Calculated properties

| Compound | Space group | System | Theory | Remark | Result |
|---|---|---|---|---|---|
| Ir(acac)(CO)$_{2}$* → Ir(CH$_{3}$C(O)CC(CH$_{3}$)O)(CO)$_{2}$* + H* on Ir(211) with an Al precoverage of 4.4 per nm² | - | 1.82 nm² cell, acac: acetylacetonate | harmonic transition-state theory on rev-vdW-DF2 | this method missed its lab check on clean surfaces' barriers; an adsorbed state may be short-lived; only an estimate, as no saddle converged; may be too fast, as any rise to the separated fragments isn't counted | log10 of the forward rate constant in s⁻¹ at 200 °C 10.6; log10 of the forward rate constant in s⁻¹ at 300 °C 10.5; log10 of the forward rate constant in s⁻¹ at 400 °C 10.4 |
| bare diamond(100), with symmetric dimers (2×1) | - | B atom (in BCl2; bonded to 2 Cl, and to C of the surface) of reacted BCl3 (split into BCl2 (on C) and Cl (on C)), coverage 0.99 per nm² | r2SCAN+rVV10 | other products may be lower | shortest B–Cl bond length 1.74 Å; largest bond length d(B–Cl) 1.75 Å; B–C bond length to the surface 1.59 Å; height h above the top non-H atom of the adsorbate-free slab 1.6 Å |
| elementary step CHCHCHCHCH* + O* → CHCHCHCHC* + OH* on Pt(111) | - | - | RPBE//rev-vdW-DF2 | not checked against measurements | energy change of the surface reaction, each species adsorbed on its own -0.13 eV |
| gaseous CuCl(PF3) | - | name: chloro(trifluorophosphine)copper | binary-encounter-Bethe (BEB) theory on G0W0 levels//ωB97X-D3(BJ) | not checked against measurements | total electron impact ionisation cross-section at 12 eV 0.445 Å²; total electron impact ionisation cross-section at 15 eV 1.50 Å²; total electron impact ionisation cross-section at 20 eV 3.24 Å²; total electron impact ionisation cross-section at 30 eV 6.67 Å²; total electron impact ionisation cross-section at 50 eV 10.3 Å²; total electron impact ionisation cross-section at 70 eV 11.7 Å² |
| wurtzite ZnO | P63mc | Ag on Zn's site next to N on O's site, charge +2, spin 1, about Cs symmetry, nucleus: Ag with 1 N at 2.13 Å and 2 O at 2.25 Å, part of the defect, 2.13 Å from the atom with the most spin | PBEsol on HSE06 geometries | - | spin density integrated over the atom's Voronoi cell 0.172 electrons |
| alpha-GaN | - | $\mathrm{N_{Ga}}$ defect, charge -2, spin 1, about C1 symmetry, nucleus: Ga with 4 N at 1.91 to 1.94 Å, 2.72 Å from the atom with the most spin | DD-PBE0 on HSE06 geometries | the state is in doubt; the ground state is unsure | e²qQ/h for ⁶⁹Ga 22.9 MHz; spin density integrated over the atom's Voronoi cell 0.050 electrons |
| aqueous cleavage of the Si-O bond of Si(OSiH3)3-OH (a cluster model of SiO2) by OH⁻ with N(CH3)4⁺ | - | associative route in 1 M pre-associated etchant with 3 extra explicit solvent waters | ωB97M-V/SMD//B3LYP-D4 | this method missed its lab check | reactant complex (RC) electronic energy relative to infinitely separated reactants -94.7 kJ/mol; TS1 electronic energy relative to infinitely separated reactants (Si-O bond forming, H transferring) -43.4 kJ/mol; electronic energy of the adduct intermediate relative to the separated reactants -103.3 kJ/mol; electronic energy of the second transition state (Si–O bond breaking with hydrogen transfer) with respect to the isolated reactants -45.0 kJ/mol; product complex (PC) electronic energy relative to infinitely separated reactants -97.7 kJ/mol |
| gas-phase ion-pair formation e⁻ + CoFCl(tmeda) → CoF(tmeda)⁺ + Cl⁻ + e⁻ | - | tmeda: tetramethylethylenediamine | PBE0-D3(BJ)//ωB97X-D3(BJ) | not checked against measurements | 0 K thermochemical limit for the reaction 6.21 eV |
| CH3C(CH3)CH3 adsorbed on Al/Ru-terminated RuAl(110) | - | - | rev-vdW-DF2 | some starts fell apart, so it may be short-lived | d(C_ads–Ru_surf), shortest 2.24 Å; d(H_ads–Ru_surf), shortest 1.79 Å; max. C-C bond length (adsorbate) 1.53 Å; C-H bond length of the adsorbed species 1.25 Å |
| Ni$_{2}$Al$_{3}$ | P$\bar{3}$m1 | $\mathrm{Zn_{Ni}}$ defect, chemical-potential range limited by precipitation of the pure elements or by vacancies forming spontaneously, without other compounds as competing phases | optB86b-vdW on r2SCAN geometries | not checked against measurements | Zn impurity formation energy in the Ni-rich limit, referenced to bulk Zn 1.42 eV; Zn impurity formation energy in the Al-rich limit, referenced to bulk Zn -0.12 eV |
| corundum (Al$_{2}$O$_{3}$) | - | $\mathrm{Va_{Al}}$–$\mathrm{Y_{Al}}$ center, charge 0, spin 1/2, about C1 symmetry, nucleus: O with 3 Al at 1.87 to 1.98 Å, with the most spin | HSE06 | a lower, rearranged state exists | isotropic part of the ¹⁷O hyperfine tensor -54.5 MHz; electron–nuclear dipolar coupling constant T for ¹⁷O (A∥ = A$_{iso}$ + 2T) -125 MHz; quadrupolar coupling constant χ of oxygen-17 -13.2 MHz; η$_{Q}$ 0.21; spin density integrated over the atom's Voronoi cell 0.810 electrons; s contribution to the site's PAW-sphere spin magnetisation 0.013 electrons |
| TiC | Fm$\bar{3}$m | (111) cleavage, split across an interplanar gap of 1.25 Å, exposing carbon on one face and titanium on the opposite face | r2SCAN | r2SCAN probably overstates the clean faces' magnetism | largest site magnetic moment with the two halves pulled rigidly apart by 1.9 Å 0.58 Bohr magnetons |
| reaction H2* → 2 H* on Al-terminated γ-TiAl(110) precovered with 10.2 CH3 per nm² | - | 1.37 nm² surface supercell | r2SCAN+rVV10//rev-vdW-DF2 | the same calculation in rev-vdW-DF2 missed its lab check on clean surfaces' barriers; the surface itself rearranges; the layer rearranges into a lower form than its reference; the layer has a lower arrangement that the search missed; counts from the reactant's rearranged layer; may include a further rebuilding of the surface; the slab's lower magnetic state isn't used | forward activation barrier from the adsorbed reactant 1.21 eV; reverse reaction barrier with respect to separately adsorbed products 2.89 eV |
| [Cu(Me-amd)]2 + H$_{2}$ thermal ALD process for Cu on Cu(111) | - | doses: 10 Pa for 2 s then 100 Pa for 10 s, with 5 s purges, Me-amd: N,N'-dimethylacetamidinate | a mean-field microkinetic model on r2SCAN+rVV10//rev-vdW-DF2 (worse than guessing on published processes) | this model missed its lab check; the precursor already loosens a ligand as it lands; the model has no sink for the precursor's carbon, so any that stays limits growth | lower bound of the atomic layer deposition temperature window, scanned over 50–400 °C 50 °C |
| a free-standing (011) film of 8 cation layers cut from polar orthorhombic (Pca21) HfO2 | - | polar axis c, with 1 NH3 taken up on each face per 37 Å² cell | r2SCAN on r2SCAN+rVV10 geometries | not checked against measurements; includes the effect of the field from its faces' net charge; the bare film is only metastable; it may have no barrier to the lower form; only metastable | mean NH$_{3}$ uptake energy per molecule, relative to the adsorbate-free film (negative if downhill) -1.351 eV |
| a-InZnO (In:Zn = 1:2) | - | Zn atom (bonded to 5 O; 3.22 Å from the defect) at interstitial H (charge -1; as H on metal; nearest metals Zn at 1.9 Å, In at 1.9 Å, Zn at 1.9 Å, Zn at 3.2 Å and Zn at 3.2 Å) | r2SCAN | not checked against measurements; a learned potential made the glass; usually not the lowest form at this charge; includes a lasting rearrangement of the glass; without the cell's charged background, about 0.2 eV higher per unit of positive charge; with the core hole its sign may differ | Zn 1s BE shift (initial state only) vs. mean Zn BE of the defect-free film 0.02 eV; initial-state chemical shift of the Zn 1s XPS binding energy from the same atom's defect-free value 0.16 eV |
| the reaction CH3CH(CH3)OH* → CH3C(CH3)OH* + H* on Ru(0001) precovered with 2.9 tmm per nm² | - | 1.02 nm² cell, tmm: trimethylenemethane | optB88-vdW//rev-vdW-DF2 | the same calculation in rev-vdW-DF2 missed its lab check on clean surfaces' barriers; it binds differently on the clean surface | transition-state energy relative to that on the clean surface, both referenced to the gas phase 1.15 eV |
| missing O atom with H added, near the boundary of amorphous Al$_{2}$O$_{3}$ on amorphous SiO$_{2}$ | - | depth in a-SiO$_{2}$ = 0.5 Å, relative to interface 1 | r2SCAN | one site in one model; a metastable level in HSE06; the defect moves or rebonds away from this site; includes a wider rearrangement of the stack; an unsure charge correction; the same calculation in HSE06 missed its lab check | thermodynamic charge-state transition energy (+1/0) measured from the valence band top of amorphous Al$_{2}$O$_{3}$ 3.82 eV |
| A-La$_{2}$O$_{3}$ | - | $\mathrm{Y_{La}}$–$\mathrm{Sr_{La}}$ center, charge 0, spin 1/2, about C1 symmetry, nucleus: O with 1 Y at 2.42 Å, 1 O at 2.49 Å, 3 La at 2.66 to 2.93 Å and 1 Sr at 2.72 Å, with the most spin | HSE06 | a lower, rearranged state exists | PAW-sphere p spin population of the atom 0.494 electrons |
| 4H-SiC | - | $\mathrm{Sc_{Si}}$–$\mathrm{P_{C}}$ center, 4H polytype, charge +1, spin 1/2, on the quasi-cubic site of C and the quasi-cubic site of Si, about Cs symmetry, nucleus: Si with 4 C at 1.84 to 1.94 Å, 1.91 Å from the atom with the most spin | HSE06 | - | spin density integrated over the atom's Voronoi cell 0.004 electrons; s contribution to the site's PAW-sphere spin magnetisation -0.002 electrons; PAW-sphere p spin population of the atom -0.007 electrons; d-orbital spin population in the atom's PAW sphere 0.008 electrons |
| an extra Y atom in amorphous TiSi | - | relaxed from the largest voids, mean over sites | r2SCAN | this method missed its lab check; a learned potential made the glass; single hops understate the barrier to diffusion | activation energy of the lowest-barrier elementary jump 2.31 eV; solution energy at the easiest hop's saddle against bulk Y 2.35 eV |
| the gas-phase ligand exchange MoF5 + SiH2Cl2 → MoHF4 + SiHCl2F | - | - | ωB97M-V//ωB97X-D3(BJ) (ωB97X-V for some structures) | not checked against measurements | activation enthalpy at 298 K relative to the separated reactants on the doublet surface 34.2 kJ/mol |
| clean (100)-oriented TiN surface | - | C atom (bonded to 3 H and Al; one of 2 alike) of intact adsorbed AlHMe2, surface coverage 0.86 nm⁻² | r2SCAN ΔSCF on r2SCAN+rVV10 geometries | not checked against measurements | initial-state part of the C 1s shift (relative to C bonded to 3 H and Al in gaseous AlHMe2, after adding the adsorbate-free surface's work function) -0.18 eV |
| monoclinic ZrO$_{2}$ | P2$_{1}$/c | $\mathrm{O_{i}}$–$\mathrm{Ti_{Zr}}$ center, charge +1, spin 1/2, about C1 symmetry, nucleus: O with 1 O at 1.35 Å and 3 Zr at 2.20 to 2.78 Å, part of the defect and with the most spin | HSE06 | the sign means little, as η is near 1 | quadrupolar coupling constant χ of oxygen-17 14.3 MHz; η$_{Q}$ 0.90 |
| ZrB$_{2}$ | P6/mmm | vacancy-assisted La migration, substitutional on the Zr site, paired with V_Zr | r2SCAN | not checked against measurements; activation energies built on it missed their lab check | migration energy in the (001) plane 5.80 eV; upper bound on the migration barrier for three-dimensional diffusion 9.14 eV; energy of the highest solute–vacancy exchange transition state above the lowest-energy solute–vacancy pair 3.14 eV |
| amorphous HfSiO4 | - | reaction Si-O + CH3OH → Si-OCH3 + H-O of one molecule with one Si-O bond, at one 1.59 Å bond picked for a low product, with the attacked Si bonded to 4 O, and the leaving O to 1 Si and 1 Hf at an angle of 103° to the bond, in the product | r2SCAN+rVV10 | a learned potential made the glass; other bonds change too | QTAIM charge of the attacked Si center 3.23 e; leaving O Bader charge -1.31 e; Bader charge of the molecule-derived O -1.40 e; atoms-in-molecules (AIM) net charge of the transferred hydrogen 0.64 e |
| Hf$_{0.75}$Zr$_{0.25}$O$_{2}$:Al (Pca2₁, 6.25% cation-site substitution, 1.56% of O sites vacant for charge balance) | - | all stresses relaxed to zero, one SQS model Hf$_{23}$Zr$_{7}$Al$_{2}$O$_{63}$, homogeneous (not domain-wall) switching with polar and spacer layers swapped | PBEsol | the same calculation in r2SCAN+rVV10 missed its lab check; real films switch at far lower fields | forward intrinsic coercive field (maximum-slope estimate from the switching path) 9.8 MV/cm; intrinsic coercive field for backward switching, from the steepest slope of the energy path 7.6 MV/cm |
| the transition state of the gas-phase protolysis SiH2FI + HF → SiH2F2 + HI | - | singlet path | ωB97X-D3(BJ) | - | d(H–I) of the forming bond 2.13 Å; Mayer's bond order for the nascent hydrogen-iodine bond 0.27 |
| a-GaZnO (Ga:Zn = 5:1) | - | O atom (neighbours Ga at 1.83 Å (which has 4 O), Ga at 1.88 Å (4 O), Ga at 1.99 Å (6 O); 2.36 Å from the defect) at interstitial H (charge -1; as H on metal; nearest metals Zn at 1.6 Å, Ga at 1.7 Å, Ga at 3.0 Å, Ga at 3.1 Å and Ga at 3.6 Å) | r2SCAN | not checked against measurements; a learned potential made the glass; usually not the lowest form at this charge; without the cell's charged background, about 0.2 eV higher per unit of positive charge; with the core hole its sign may differ | O 1s BE shift (initial state only) vs. mean O BE of the defect-free film -0.41 eV; initial-state chemical shift of the O 1s XPS binding energy from the same atom's defect-free value -0.80 eV |
| alpha-quartz SiO$_{2}$ | P3$_{2}$21 | $\mathrm{Ga_{Si}}$–$\mathrm{C_{O}}$ center, global-minimum configuration found for each charge state | r2SCAN | not checked against measurements | relaxation volume in charge state 0 1.4 Å3 |
| the aqueous cleavage of the Ge-O bond of Ge(OH)3-OSiH3 (a cluster model of SiGe's oxide) by HF2⁻ | - | 6 further explicit waters, etchant at 1 mol/L, associative path | LC-ωPBE-D3(BJ)/SMD//B3LYP-D4 | this method missed its lab check | Gibbs free energy barrier at 25 °C (largest rise from the reactants or any preceding minimum) 43.2 kJ/mol; log10(k$_{Eyring}$/s⁻¹) per bond at 25 °C with 1 mol/L etchant 5.2 |
| cyclo[CH(SiH$_{2}$)CHCHCHCH](a) → Cp(a) + SiH$_{2}$(a) step on a Ti$_{5}$Si$_{3}$(0001) slab with mixed Si–Ti termination | - | - | rev-vdW-DF2 | this method missed its lab check; the program warned about an electronic state | forward activation barrier from the adsorbed reactant 0.34 eV |